Simulation summary

formula & system & functional & average carbon–ruthenium distance for the bonds that attach the adsorbate to the surface [Å] & average nitrogen–ruthenium distance for the bonds that attach the adsorbate to the surface [Å] & average Bader charge on each molecule's largest adsorbed fragment [e] & change in the cell's dipole moment from the uninhibited surface (positive if its positive end points outward) [e Å] \\
\hline
clean ruthenium (0001) surface & full inhibitor layer of p-toluidine (bound by toluidine → C7H8N* + ½ H2), 1.9 molecules per nm² in a 1.57 nm² surface cell & r²SCAN+rVV10 & 2.29 & 2.14 & -0.75 & 1.30 \\